Computed values

compound	case	theory	remark	heat of reaction at 298 K (ΔH) [eV]
reaction Cu(hfac)(vtms)(g) + 1/2 H2(g) → Cu(s) + Hhfac(g) + vtms(g)	Hhfac: hexafluoroacetylacetone (enol), hfac: hexafluoroacetylacetonate, vtms: vinyltrimethylsilane, SiC5H12	CCSD(T) with measured sublimation enthalpies	-	0.43
reaction Ir(EtCp)(cod)(g) + 26/5 N2H4(g) → Ir(s) + 52/5 HCN(g) + 13/2 H2(g) + 23/5 CH4(g)	cod: 1,5-cyclooctadiene	ωB97M-V with measured sublimation enthalpies	this method missed its lab check	5.20